Computed values

Task: estimate the PBEsol ΔSCF on HSE06 geometries result for an added O atom (bonded to 4 Ga at 1.98 to 2.11 Å; 1.5 Å into the GaN from the interface at the Ga face (0001) of GaN) at an N vacancy with added O (charge +1; 1.5 Å into the GaN from the interface at the Ga face (0001) of GaN) in a stack of (0001) GaN capped with Al2O3 (remark: atoms' shifts narrowly missed their lab check; one small model of the interface; the glass has partly ordered; includes this model's interface dipole).
Answer: core-level O 1s binding-energy shift (relative to the mean line inside the amorphous Al2O3 without the defect) 0.87 eV, initial-state part of the O 1s shift (relative to the mean line inside the amorphous Al2O3 without the defect) 2.31 eV and final-state (screening) part of the O 1s shift (relative to the mean line inside the amorphous Al2O3 without the defect) -1.44 eV

Task: estimate the PBEsol ΔSCF on HSE06 geometries result for an O atom (bonded to 3 Al at 1.73 to 1.88 Å; 3.7 Å from the defect's centre; 5.4 Å into the amorphous Al2O3 from the other interface) at an O vacancy (charge 0; 4.4 Å into the amorphous Al2O3 from the interface) in a stack of amorphous Al2O3 on amorphous SiO2 (remark: atoms' shifts narrowly missed their lab check; one small model of the interface; includes a wider rearrangement of the stack; atoms move off their sites).
Answer: core-level O 1s binding-energy shift (relative to the mean line inside the amorphous Al2O3 without the defect) -0.36 eV, initial-state part of the O 1s shift (relative to the mean line inside the amorphous Al2O3 without the defect) -0.36 eV and final-state (screening) part of the O 1s shift (relative to the mean line inside the amorphous Al2O3 without the defect) 0.00 eV

Task: estimate the r2SCAN ΔSCF on HSE06 geometries result for an O atom (bonded to 1 Zn at 1.98 Å, 1 Hf at 2.01 Å and 1 In at 2.11 Å; 6.5 Å from the defect's centre; 0.7 Å into the amorphous In3GaZn2O8 from the interface) at an O vacancy with added 2 H (charge +4; 0.3 Å into the amorphous In3GaZn2O8 from the interface) in a stack of amorphous HfO2 on amorphous In3GaZn2O8 (remark: atoms' shifts narrowly missed their lab check; one small model of the interface; includes a wider rearrangement of the stack; the passivant doesn't stay bonded at the defect).
Answer: core-level O 1s binding-energy shift (relative to the mean line inside the amorphous In3GaZn2O8 without the defect) 0.43 eV

Task: estimate the HSE06 ΔSCF on r2SCAN+rVV10 geometries result for an O atom (in C4H13N2OTi; bonded to H and Ti; donating an H bond to O) of the adsorbed product of the step O-Ti(NMe2)3* + OH → O-Ti(NMe2)2(OH)* + NMe2 (earlier: Ti(NMe2)4 binds at O-H and loses NMe2 as HNMe2) on TiO2(001) (anatase, hydroxylated, terminal OH at 4.7 nm⁻²) (adsorption density 0.78 nm⁻²) (remark: not checked against measurements; the real surface's full reconstruction is left out; the product may have lower forms).
Answer: core-level O 1s binding-energy shift (relative to O bonded to 2 H in gaseous H2O) -3.71 eV

Q: What does HSE06 ΔSCF on r2SCAN geometries give for an O atom (neighbours Zn at 1.99 Å (which has 4 O), In at 2.08 Å (5 O), In at 2.14 Å (5 O); 2.47 Å from the defect) at an O vacancy holding one H (charge -1; as H on metal; the missing O was bonded to 2 In and 2 Zn; nearest metals In at 1.9 Å, Zn at 2.1 Å, Zn at 2.1 Å, In at 2.2 Å and Zn at 3.5 Å) in In-Zn-O in the amorphous phase (In:Zn at. ratio 1:2) (remark: not checked against measurements; a learned potential made the glass; it may ionize in a larger cell; metals trap two of the electrons, and in HSE06 such forms are almost never as stable as charge +1; without the cell's charged background, about 0.2 eV higher per unit of positive charge)?
A: The core-level O 1s binding-energy shift (relative to its element's mean in the defect-free film) is -0.61 eV.

Q: What does r2SCAN ΔSCF on HSE06 geometries give for an O atom (bonded to 3 Zr at 1.99 to 2.24 Å; 2.4 Å from the defect's centre; 0.7 Å into the amorphous ZrO2 from the interface) at an O vacancy (charge -1; spin moment 1 μB; 1.9 Å into the amorphous ZrO2 from the interface) in a stack of all-amorphous ZrO2-on-Al2O3 stack (remark: atoms' shifts narrowly missed their lab check; one small model of the interface; the mean of any spin-split line)?
A: The core-level O 1s binding-energy shift (relative to the mean line inside the amorphous ZrO2 without the defect) is -0.13 eV.

Task: estimate the PBEsol ΔSCF on r2SCAN geometries result for a Ba-for-Hf substitution paired with a Ta-for-Hf substitution (BaHf–TaHf) in monoclinic hafnia [P21/c, monoclinic] (charge -1, atom: O with 1 Ta at 1.93 Å, 1 Hf at 1.97 Å, 1 O at 2.32 Å and 1 Ba at 2.36 Å, 1.9 Å from the defect) (remark: such values missed their lab check).
Answer: core-level O 1s binding-energy shift (relative to the same site in the perfect crystal) -0.21 eV and core-level O 1s binding-energy shift (relative to the mean over O's sites in the perfect crystal) -0.45 eV

Task: estimate the HSE06 ΔSCF on r2SCAN geometries result for an O atom (neighbours Zn at 1.84 Å (which has 3 O), Zn at 1.89 Å (4 O), In at 2.07 Å (5 O); 2.65 Å from the defect) at an O vacancy (charge 0; the missing O was bonded to 3 In and 1 Zn; nearest metals In at 1.8 Å, In at 2.1 Å, Zn at 2.4 Å, In at 2.4 Å and Ga at 2.9 Å) in amorphous phase of In-Ga-Zn-O with 3:1:1 cation stoichiometry (remark: not checked against measurements; a learned potential made the glass).
Answer: core-level O 1s binding-energy shift (relative to its element's mean in the defect-free film) 0.51 eV

Q: What does PBEsol ΔSCF on r2SCAN+rVV10 geometries give for an O atom (in C2F3O2; bonded to C; accepting an H bond from O) of reacted CF3COOH (split into C2F3O2 (on Cu) and H (on O)) on clean Cu2O(111) surface (adsorption density 0.81 nm⁻²) (remark: not checked against measurements; another termination may be more stable; the surface is metastable, as it has a lower form; includes a rearrangement of the slab; other products may be lower; less sure, as electrons probably drifted into a level that the hole pulls down)?
A: The core-level O 1s binding-energy shift (relative to O bonded to C in gaseous CF3COOH) is -2.40 eV.

Task: estimate the PBEsol ΔSCF on HSE06 geometries result for an O atom (bonded to 1 Si at 1.62 Å and 1 Hf at 1.96 Å with an angle of 141°; 3.8 Å from the defect's centre; 0.7 Å into the amorphous SiO2 from the interface) at interstitial O (charge -2; 1.1 Å into the amorphous HfO2 from the interface) in a stack of all-amorphous HfO2-on-SiO2 stack (remark: atoms' shifts narrowly missed their lab check; one small model of the interface; includes this model's interface dipole).
Answer: core-level O 1s binding-energy shift (relative to the mean line inside the amorphous HfO2 without the defect) 0.17 eV, initial-state part of the O 1s shift (relative to the mean line inside the amorphous HfO2 without the defect) -0.55 eV and final-state (screening) part of the O 1s shift (relative to the mean line inside the amorphous HfO2 without the defect) 0.72 eV

Q: What does LAK ΔSCF on r2SCAN geometries give for an O atom (neighbours Ga at 1.82 Å (which has 4 O), Zn at 1.96 Å (4 O), Zn at 1.97 Å (4 O)) in Ga-Zn-O in the amorphous phase (Ga:Zn at. ratio 1:5) (defect-free quenched configuration #4) (remark: not checked against measurements; a learned potential made the glass)?
A: The core-level O 1s binding-energy shift (relative to its element's mean in the defect-free film) is 0.01 eV.

Task: estimate the HSE06 ΔSCF on r2SCAN geometries result for an O atom (neighbours Ga at 1.84 Å (which has 4 O), Zn at 2.13 Å (4 O), In at 2.24 Å (5 O), In at 2.57 Å (6 O); 2.79 Å from the defect) at an O vacancy holding one H (charge +1; as H on metal; the missing O was bonded to 1 Ga and 3 Zn; nearest metals Zn at 1.8 Å, Zn at 2.0 Å, Zn at 2.3 Å, Ga at 2.9 Å and Zn at 3.4 Å) in amorphous phase of In-Ga-Zn-O with 2:1:3 cation stoichiometry (remark: not checked against measurements; a learned potential made the glass; without the cell's charged background, about 0.2 eV higher per unit of positive charge).
Answer: core-level O 1s binding-energy shift (relative to its element's mean in the defect-free film) 0.24 eV

Task: estimate the HSE06 ΔSCF result for an O atom (bonded to 1 Si at 1.59 Å and 1 Sb at 1.92 Å with an angle of 170°; bonded to the added Sb; 3.8 Å into the amorphous SiO2 from the interface) at a Si dangling bond (backed by three O) with Sb in place of the Si (charge 0; 3.0 Å into the amorphous SiO2 from the interface) in a stack of SiO2 on Si(001) (remark: atoms' shifts narrowly missed their lab check; one small model of the interface).
Answer: core-level O 1s binding-energy shift (relative to the same atom without the defect) -0.93 eV

Q: What does r2SCAN ΔSCF give for Na on Sn's site next to interstitial H in alpha-SnO [P4/nmm] (charge 0, atom: O with 1 H at 0.99 Å, 2 Sn at 2.20 to 2.26 Å and 1 Na at 2.26 Å, 1.0 Å from the defect) (remark: such values missed their lab check)?
A: The core-level O 1s binding-energy shift (relative to the perfect crystal) is 1.28 eV, the initial-state part of the O 1s shift (relative to the perfect crystal) is 0.45 eV and the final-state (screening) part of the O 1s shift (relative to the perfect crystal) is 0.83 eV.

Q: What does HSE06 ΔSCF on r2SCAN geometries give for a hydroxyl's O at interstitial H (charge +1) in amorphous Ga-Zn oxide (Ga:Zn = 2:1) (remark: a learned potential made the glass; without the cell's charged background, about 0.2 eV higher per unit of positive charge; some sites include a lasting rearrangement of the glass)?
A: The core-level O 1s binding-energy shift (relative to its element's mean in the defect-free film, mean over 32 sites) is 1.29 eV, the core-level O 1s binding-energy shift (relative to its element's mean in the defect-free film, lowest of 32 sites) is 0.38 eV, the core-level O 1s binding-energy shift (relative to its element's mean in the defect-free film, highest of 32 sites) is 2.45 eV, the core-level O 1s binding-energy shift (relative to its element's mean in the defect-free film, mean over the 12 sites where it's bonded to 2 Ga) is 1.33 eV, the core-level O 1s binding-energy shift (relative to its element's mean in the defect-free film, mean over the 10 sites where it's bonded to 1 Ga and 1 Zn) is 1.02 eV and the core-level O 1s binding-energy shift (relative to its element's mean in the defect-free film, mean over the 8 sites where it's bonded to 1 Ga and 2 Zn) is 1.66 eV.

Task: estimate the r2SCAN ΔSCF on r2SCAN+rVV10 geometries result for an O atom (in C3H9OSi; bonded to C and Si; accepting an H bond from O) of the adsorbed product of the step O-H* + SiHMe(OEt)2 → O-SiHMe(OEt)* + EtOH on amorphous SiO2 with 4.1 OH per nm² (coverage 0.69 per nm²) (remark: not checked against measurements; one small patch, and a learned potential made the glass; the surface is metastable, as it has a lower form; the product may have lower forms).
Answer: core-level O 1s binding-energy shift (relative to O bonded to C and Si in gaseous SiHMe(OEt)2) 0.48 eV, initial-state part of the O 1s shift (relative to O bonded to C and Si in gaseous SiHMe(OEt)2) 1.22 eV and final-state (screening) part of the O 1s shift (relative to O bonded to C and Si in gaseous SiHMe(OEt)2) -0.74 eV